According to r2SCAN on HSE06 geometries, a pair made of a nitrogen-on-oxygen substitution and a zinc-on-aluminum substitution (NO–ZnAl) in alpha-Al2O3 (No. 167) (charge -1, spin 1/2, about C1 symmetry, nucleus: Al with 1 N at 1.86 Å and 5 O at 1.86 to 2.01 Å, 1.86 Å from the atom with the most spin) has an e²qQ/h of ²⁷Al of -9.05 MHz and a spin-up minus spin-down electron count in the atom's Voronoi cell of -0.002 electrons.
According to r2SCAN, an O atom (bonded to 2 In and 2 Ga; 3.49 Å from the defect) at an O vacancy holding one H (charge -1; as H on metal; the missing O was bonded to 2 In, 1 Ga and 1 Zn; nearest metals In at 1.7 Å, Zn at 2.2 Å, Ga at 2.3 Å, In at 3.1 Å and Ga at 3.4 Å) in amorphous mixed oxide of indium, gallium and zinc in the atomic proportions 2:3:1 (remark: such values missed their lab check; a learned potential made the glass; it may ionize in a larger cell; metals trap two of the electrons, and in HSE06 such forms are almost never as stable as charge +1) has an oxygen-17 quadrupolar coupling C_Q of 3.67 MHz and an asymmetry parameter of the nuclear quadrupole interaction of 0.61.
At the HSE06 level, an N vacancy with added F near the interface of pseudomorphic Al0.25Ga0.75N on GaN(0001) (1.0 Å into the Al0.25Ga0.75N from interface 1, the Ga face, (0001), of GaN against Al0.25Ga0.75N) (remark: one site in one model; this method missed its lab check) shows an isotropic HFCC (69Ga) of the atom with the largest spin population, charge state +1 of 1822.6 MHz.
At the r2SCAN level, a Ga atom (bonded to 4 O; 2.56 Å from the defect) at interstitial H (charge +1; as a hydroxyl; nearest metals Zn at 2.3 Å, Ga at 2.5 Å, Ga at 2.6 Å, Zn at 2.7 Å and Ga at 3.1 Å) in amorphous In-Ga-Zn oxide (In:Ga:Zn = 1:3:6) (remark: such values missed their lab check; a learned potential made the glass) shows a ⁷¹Ga C_Q of -9.2 MHz and an asymmetry parameter of the nuclear quadrupole interaction of 0.23.